* amorphous In-Zn oxide (In:Zn = 1:2), Zn atom (bonded to 5 O at 1.98 to 2.21 Å), defect-free, quenched sample 6: HSE06 on r2SCAN geometries (remark: such values missed their lab check; a learned potential made the glass) electric quadrupole interaction constant C_Q(⁶⁷Zn) 12.5 MHz
* amorphous ternary oxide containing indium and zinc in a mole ratio of 1 to 3, Zn atom (bonded to 4 O; 3.93 Å from the defect) at an O vacancy with one H 4.1 Å away (charge -1; as H on metal; the missing O was bonded to 1 In and 3 Zn; the metals nearest to the vacant site are In at 1.4 Å, Zn at 1.8 Å, Zn at 2.1 Å, Zn at 2.7 Å and Zn at 3.3 Å): LAK on r2SCAN geometries (remark: such values missed their lab check; a learned potential made the glass; it may ionize in a larger cell; metals trap two of the electrons, and in HSE06 such forms are almost never as stable as charge +1) electric quadrupole interaction constant C_Q(⁶⁷Zn) 16.3 MHz
* amorphous ternary oxide containing indium and zinc in a mole ratio of 1 to 1, Zn atom (bonded to 4 O; to 5 O without the defect; 2.54 Å from the defect) at an O vacancy (charge +2; the missing O was bonded to 2 In and 2 Zn; nearest metals Zn at 2.1 Å, In at 2.3 Å, Zn at 2.5 Å, In at 3.0 Å and In at 3.6 Å): DFT-r2SCAN (remark: such values missed their lab check; a learned potential made the glass; includes a lasting rearrangement of the glass) electric quadrupole interaction constant C_Q(⁶⁷Zn) 18.6 MHz, EFG asymmetry parameter η 0.63
* amorphous Ga-Zn oxide (Ga:Zn = 2:1), Zn atom (bonded to 6 O; 3.85 Å from the defect) at an O vacancy (charge +2; the missing O was bonded to 3 Ga and 1 Zn; nearest metals Ga at 2.4 Å, Ga at 2.4 Å, Ga at 2.5 Å, Zn at 2.7 Å and Zn at 3.0 Å): DFT-r2SCAN (remark: such values missed their lab check; a learned potential made the glass; includes a lasting rearrangement of the glass; the sign means little, as η is near 1) electric quadrupole interaction constant C_Q(⁶⁷Zn) 14.9 MHz, EFG asymmetry parameter η 0.98
* amorphous ternary oxide containing gallium and zinc in a mole ratio of 1 to 2, Zn atom (bonded to 4 O; 3.00 Å from the defect) at an O vacancy holding two H (charge 0; as two H on metals; the missing O was bonded to 2 Ga and 1 Zn; nearest metals Zn at 1.7 Å, Ga at 2.3 Å, Ga at 2.3 Å, Zn at 3.4 Å and Ga at 3.4 Å): LAK on r2SCAN geometries (remark: such values missed their lab check; a learned potential made the glass) electric quadrupole interaction constant C_Q(⁶⁷Zn) 16.9 MHz
* amorphous ternary oxide containing gallium and zinc in a mole ratio of 1 to 5, Zn atom (bonded to 4 O at 1.98 to 2.07 Å), pristine structure from quench run 6: HSE06 on r2SCAN geometries (remark: such values missed their lab check; a learned potential made the glass) electric quadrupole interaction constant C_Q(⁶⁷Zn) 14.4 MHz
* amorphous ternary oxide containing indium and zinc in a mole ratio of 1 to 5, Zn atom (with a share of the trapped electrons; neighbours O at 1.90 and 2.11 Å; H at 1.60 Å; nearest metal Zn at 2.88 Å; 1.6 Å from the defect) at an O vacancy with one H 2.3 Å away (charge -1; as H on metal; the missing O was bonded to 1 In and 4 Zn; the metals nearest to the vacant site are Zn at 1.5 Å, Zn at 1.7 Å, Zn at 2.0 Å, Zn at 2.4 Å and In at 2.4 Å): LAK on r2SCAN geometries (remark: such values missed their lab check; a learned potential made the glass; it may ionize in a larger cell; metals trap two of the electrons, and in HSE06 such forms are almost never as stable as charge +1) electric quadrupole interaction constant C_Q(⁶⁷Zn) -39.1 MHz, EFG asymmetry parameter η 0.62
* amorphous In-Ga-Zn-O (In:Ga:Zn = 1:3:6), Zn atom (bonded to 4 O at 1.90 to 2.06 Å), pristine structure from quench run 7: HSE06 on r2SCAN geometries (remark: such values missed their lab check; a learned potential made the glass) electric quadrupole interaction constant C_Q(⁶⁷Zn) 25.6 MHz
* amorphous In-Ga-Zn-O (In:Ga:Zn = 2:1:3), Zn atom (bonded to 4 O at 1.88 to 2.23 Å), pristine structure from quench run 4: DFT-r2SCAN (remark: such values missed their lab check; a learned potential made the glass) electric quadrupole interaction constant C_Q(⁶⁷Zn) 28.0 MHz, EFG asymmetry parameter η 0.69
* amorphous ternary oxide containing gallium and zinc in a mole ratio of 1 to 1, Zn atom (bonded to 4 O; to 5 O without the defect; 2.35 Å from the defect) at an O vacancy (charge 0; the missing O was bonded to 2 Ga and 2 Zn; nearest metals Ga at 1.2 Å, Ga at 1.6 Å, Zn at 2.4 Å, Zn at 2.4 Å and Zn at 3.4 Å): HSE06 on r2SCAN geometries (remark: such values missed their lab check; a learned potential made the glass) electric quadrupole interaction constant C_Q(⁶⁷Zn) 16.1 MHz
* amorphous ternary oxide containing indium and zinc in a mole ratio of 2 to 1, Zn atom (bonded to 5 O; 3.78 Å from the defect) at interstitial H (charge +1; as a hydroxyl; nearest metals Zn at 2.3 Å, Zn at 2.4 Å, In at 2.7 Å, Zn at 2.9 Å and In at 2.9 Å): LAK on r2SCAN geometries (remark: such values missed their lab check; a learned potential made the glass) electric quadrupole interaction constant C_Q(⁶⁷Zn) -18.9 MHz
* amorphous In-Ga-Zn-O (In:Ga:Zn = 5:1:6), Zn atom (bonded to 4 O; 2.81 Å from the defect) at an O vacancy (charge +2; the missing O was bonded to 2 In and 2 Zn; nearest metals Zn at 2.1 Å, In at 2.2 Å, In at 2.6 Å, Zn at 2.8 Å and Zn at 3.1 Å): LAK on r2SCAN geometries (remark: such values missed their lab check; a learned potential made the glass) electric quadrupole interaction constant C_Q(⁶⁷Zn) 44.9 MHz